First-principles data

r²SCAN run on AuGaZr₄ (P4/mcc, no. 124), Vac_Ga⁰ center, 24-atom host supercell, chemical potentials taken from the elemental phases finished: E_f = 2.80 eV
GGA-PBEsol run on MgHfAs2 (R-3m), (10-10) surface, 6.6 Å film finished: D(E) averaged from about 0.2 eV below to about 0.2 eV above E_F = 0.408 states/eV per atom
r²SCAN run on AsNbNi (Pnma, no. 62), (100) surface, 12.5 Å thick layer finished: WF = 4.94 eV
SevenNet-l3i5 (machine-learned potential) run on VCrMoMn3 (I4/mmm) finished: atomic volume = 12.1 A^3/atom
HSE run on AuCs₂CuI₆ (I4/mmm, no. 139) finished: unit-cell parameter a = 8.417 Å, unit-cell parameter c = 12.32 Å, mass density = 4.901 g/cm³, average nearest-neighbor distance ⟨d_NN⟩ = 2.912 Å, shortest interatomic distance d_min = 2.449 Å
GGA-PBEsol run on Ga2AlP3 (Cc), neutral Al vacancy, 48-atom cell, from the pure elements (remark: doubtful) finished: E_f = 4.76 eV
SOGGA run on vanadium dioxide (VO₂) (I4/m, no. 87), (100) surface, 10.0 Å thick layer (remark: doubtful: it includes the strain energy of another functional's geometry) finished: specific surface energy = 0.51 J m⁻²
r²SCAN run on BaOSb₂Sr₃ (I4mm, no. 107), (100) surface, 5.0 Å thick layer finished: average nearest-neighbor distance ⟨d_NN⟩ = 2.808 Å, film thickness (nucleus to nucleus) = 4.813 Å, shortest interatomic distance d_min = 2.381 Å
GGA-PBEsol run on Mg₅O₇Zn₂ (Immm, no. 71) finished: formation energy from the elements = -2.37 eV/atom
r²SCAN run on Au2Cu3Zn3 (Pmmm), neutral C interstitial, 32-atom cell finished: D(E) averaged from about 0.4 eV below to about 0.4 eV above E_F = 0.268 states/eV per atom
GGA-PBEsol run on CrMg₂N₄Sr (Pmn2₁, no. 31) (remark: doubtful) finished: m_e* = 2.24 m₀
vdW-DF2 run on H₂S₃SeV₂ (Pm, no. 6) finished: onset of the high-absorption region (α ≥ 10/μm) = 1.747 eV, R(589 nm) = 53.80 %, optical constant n at 589 nm = 5.433, k at 589 nm = 2.377, optical constant n at 193 nm = 0.791, k at 193 nm = 1.414
SG4 run on As₃Nb₄P₃Ta₂ (C2, no. 5), Sb_P center (next to 3 Nb and 3 Ta), 1 in every 9 substituted finished: computed HOMO-LUMO energy gap ΔE_HL = 0.000 eV
r²SCAN run on CuHfMgZn (F4̄3m, no. 216), (110) surface, 4.5 Å thick layer finished: specific surface energy = 1.37 J m⁻²
r2SCAN+rVV10+SOC run on BaGe₂PdSi (I4mm, no. 107) finished: D(E) averaged from about 0.4 eV below to about 0.4 eV above E_F = 0.337 states/eV per atom
rev-vdW-DF2 run on ordered NpOI₀.₂₅Br₀.₇₅ (I4mm, no. 107) finished: atomic volume = 21.3 A^3/atom
HSE run on Co₃FeMg₂ (R3̄m, no. 166), Co_Fe⁰ center, 24-atom host supercell, chemical potentials taken from the elemental phases (remark: doubtful: it includes the strain energy of another functional's geometry) finished: E_f = -0.26 eV
HSE run on MgSc₂YZn₄ (R3̄m, no. 166), (101̄0) surface, 5.4 Å thick layer (remark: doubtful: it includes the strain energy of another functional's geometry) finished: specific surface energy = 1.16 J m⁻²
r²SCAN run on GaHfPdRu (I4̄m2, no. 119), (100) surface, 6.3 Å thick layer finished: average nearest-neighbor distance ⟨d_NN⟩ = 2.662 Å, film thickness (nucleus to nucleus) = 4.438 Å, shortest interatomic distance d_min = 2.624 Å
SOGGA run on Lu₅OSn₃ (Fmmm, no. 69), Vac_Lu⁰ center (site 1 of 3), 36-atom host supercell, chemical potentials taken from the elemental phases (remark: doubtful: it includes the strain energy of another functional's geometry) finished: E_f = 2.24 eV
r²SCAN run on SnTa₃ (Pm3̄n, no. 223), Be_Sn center, Be doping level: 12.5% finished: unit-cell parameter a = 5.269 Å, average distance from the dopant site to its 12 nearest neighbors = 2.841 Å, relative change in mean atomic volume = -1.434 %
GGA-PBEsol run on ordered Ga₀.₆₂₅Al₀.₃₇₅As₀.₇₅Sb₀.₂₅ (Pm, no. 6) finished: computed largest gap near E_F = 0.438 eV, computed HOMO-LUMO energy gap ΔE_HL = 0.438 eV
r²SCAN run on SnTe₄Zr (Imma, no. 74), (110) surface, 14.0 Å thick layer finished: average nearest-neighbor distance ⟨d_NN⟩ = 2.842 Å, film thickness (nucleus to nucleus) = 12.76 Å, shortest interatomic distance d_min = 2.745 Å
HSE06+D3 run on ordered In₀.₂₅Ga₀.₇₅Se₀.₇₅S₀.₂₅ (Pm, no. 6) finished: m_e* = 0.17 m₀
SG4 run on GeNb₃Si₂Ti₃ (P6̄2m, no. 189), (101̄0) surface, 5.9 Å thick layer finished: D(E) averaged from about 0.2 eV below to about 0.2 eV above E_F = 1.269 states/eV per atom
r²SCAN run on AuCuRhZn (F4̄3m, no. 216), (110) surface, 8.5 Å thick layer finished: WF = 4.84 eV
MS0 run on Ag₃Ti₄ (I4/mmm, no. 139), Hf_Ti center (site 1 of 2), 1 in every 20 substituted (remark: doubtful: it includes the strain energy of another functional's geometry) finished: substitutional energy = 0.03 eV
GGA-PBEsol run on Al₂As₃In (Pmn2₁, no. 31) finished: hole effective mass (harmonic mean over directions) = 0.344 m₀, isotropic shear modulus μ (Hill approximation) = 34.77 GPa, E_Hill = 88.76 GPa, ν (Hill average) = 0.276, Vickers hardness (empirical model) = 5.251 GPa
WC run on BiO2 (Pnna), As substituting for Bi (site 1 of 2), 1 in 16 (remark: doubtful: it includes the strain energy of another functional's geometry) finished: substitutional energy = 0.72 eV
r²SCAN run on Y4PtAl3 (Pmm2), neutral Y vacancy (next to 6 Al and 1 Pt), 32-atom cell finished: D(E) averaged from about 0.4 eV below to about 0.4 eV above E_F = 0.762 states/eV per atom
optPBE-vdW run on Hf3ZrTiSe10, sheet finished: electron affinity χ = 5.43 eV
r2SCAN+rVV10 run on Al₃CoNi₃Pt (P4mm, no. 99), (110) surface, 4.0 Å thick layer finished: D(E) averaged from about 0.2 eV below to about 0.2 eV above E_F = 0.683 states/eV per atom